Simulation summary

PBE predicts that monoclinic Ta₂ZrCdO₈ in Cm has an E_form of -2.62 eV per atom.